Computed values

| Crystal | Symmetry | Method | Result |
|---|---|---|---|
| Al$_2$CoZr$_6$ | P-62m | r²SCAN | √⟨v_F²⟩ 3.11 10⁵ m/s; largest plasma frequency divided by the smallest 2.54 |
| P$_3$Pa | C2/m | r²SCAN | √⟨v_F²⟩ 2.80 10⁵ m/s |
| RhSn | P2$_1$/c | r²SCAN | √⟨v_F²⟩ 3.44 10⁵ m/s |
| CaNi2Si | Pnma | r²SCAN | √⟨v_F²⟩ 3.19 10⁵ m/s |
| full-Heusler AlIr$_2$Mn | - | r²SCAN | √⟨v_F²⟩ 4.91 10⁵ m/s |
| Al$_3$Pt$_5$ | Pbam | r²SCAN | √⟨v_F²⟩ 4.97 10⁵ m/s |
| GeMnTi | Pnma | r²SCAN | √⟨v_F²⟩ 1.79 10⁵ m/s; ω_p²(majority spin) − ω_p²(minority spin) 0.0 eV² |
| Sc$_3$Si$_3$Zr$_2$ | P6$_3$/mcm | r²SCAN | √⟨v_F²⟩ 2.65 10⁵ m/s |
| AuBa$_6$InN$_2$ | Amm2 | r²SCAN | √⟨v_F²⟩ 2.49 10⁵ m/s |
| B$_4$RhRu$_3$Ta$_2$ | P1 | r²SCAN | √⟨v_F²⟩ 1.44 10⁵ m/s |
| SrPtP | P213 | r²SCAN | √⟨v_F²⟩ 2.67 10⁵ m/s |
| ZrCoAl | P-62m | r²SCAN | √⟨v_F²⟩ 2.48 10⁵ m/s |
| RbW3O9 | P6/mmm | r²SCAN | √⟨v_F²⟩ 8.04 10⁵ m/s |
| NiSiZr$_4$ | P4/mcc | r²SCAN | √⟨v_F²⟩ 2.65 10⁵ m/s |
| B$_2$LuRu | Pnma | r²SCAN | √⟨v_F²⟩ 1.82 10⁵ m/s |
| CuTe$_6$Zr$_3$ | P31m | r²SCAN | √⟨v_F²⟩ 4.13 10⁵ m/s |